Computed values

Formula  Symmetry  Case  Functional  Remark  Top optical phonon [cm⁻¹]
rhombohedral Al2Ga2N5Sc  R3m  -0.5% (0001) biaxial strain  r²SCAN  without LO-TO splitting  811
monoclinic HfLu3Pd4  Cm  +1.6% uniaxial deformation along [001], cell otherwise fixed  r²SCAN  without LO-TO splitting  156
monoclinic BiGaGe2Se5  Cm  -  r²SCAN  without LO-TO splitting  265
orthorhombic AsIn4PSb2  Pmm2  +1% (001) biaxial strain  optPBE-vdW  without LO-TO splitting  259
trigonal BaO2S2SrZn2  P3m1  -  r²SCAN  without LO-TO splitting  612
BaLaNi2Bi2  P-3m1  -  HSE  without LO-TO splitting  173
tetragonal LiS2Sc  I41/amd  -  GGA-PBEsol  without LO-TO splitting  302
tetragonal InMg2Nb  P4/mmm  -  PET-OMat-S (machine-learned potential)  without LO-TO splitting  291